Computed values

1. CoNiAl2 (space group P4/mmm), (110) surface, 8.2 Å film: DFT (PBE) γ_surf 1.76 J/m²
2. In3Ga2P2As3 (space group R3m), (11-20) surface, 6.2 Å film: PET-OMAD-S (machine-learned potential) γ_surf 0.65 J/m²
3. B1 BiY, (110) surface, 8.8 Å thin film: DFT (PBEsol) mean nearest-neighbour distance 3.072 Å, vertical distance between the film's topmost and bottommost nuclei 7.084 Å, shortest interatomic contact 3.006 Å
4. rhombohedral F3Sc (space group R-3c, no. 167): DFT-LDA (remark: doubtful) calculated energy gap 6.26 eV
5. ordered In0.6Ga0.4P0.6Sb0.4 (space group Cm, no. 8), neutral P-on-Ga antisite (site 2 of 2), 30-site supercell, all Δμ = 0 relative to the elemental phases: rSCAN (remark: doubtful: it includes the strain energy of another functional's geometry) defect formation energy 2.34 eV
6. ordered Cs0.5K0.5Br (space group P4/mmm, no. 123): DFT-LDA calculated energy gap 3.45 eV
7. B4CoMn (space group Pmm2, no. 25), (110) surface, 9.4 Å thin film: DFT (PBEsol) (remark: doubtful) WF 5.27 eV
8. NiMg (space group Pm-3m), (110) surface, 12.8 Å film: r²SCAN+rVV10 WF 4.04 eV